Simulation summary

formula & space group & method & shear modulus [GPa] & Young's modulus [GPa] \\
\hline
RaZrSe3 & P63cm & r2SCAN+rVV10 & 18 & 46 \\
CaLaSe2 & P4/mmm & r2SCAN & 37 & 92 \\
monoclinic Al$_2$As$_4$HgSi$_3$ & #5 & r2SCAN+rVV10 & 44 & 110 \\
orthorhombic AlB$_2$Co$_2$ & #65 & r2SCAN & 118 & 303 \\